DFT results

| Formula | Case | Method | Remark | ECoN(In) | Maximum displacement of indium atoms from their ideal sites [Å] | Average W bond length [Å] | Length of the shortest bond to any tungsten atom [Å] | ECoN(W) | Maximum displacement of tungsten atoms from their ideal sites [Å] |
|---|---|---|---|---|---|---|---|---|---|
| (In + W)-doped rutile TiO<sub>2</sub> (16-f.u. cell, Ti sites substituted with 2 In and 1 W) | most stable arrangement identified, P1 cell fully relaxed at 0 GPa | r2SCAN+rVV10 | not checked against measurements; the rutile cell can't hold a distortion that may lower it | 6 | 0.06 | 1.907 | 1.851 | 5.8 | 0.10 |